compound & space group & method & remark & highest Γ-point phonon frequency [cm⁻¹] \\
\hline
tetragonal NbCr8 & I4/mmm & PET-OMat-S (machine-learned potential) & without LO-TO splitting & 344 \\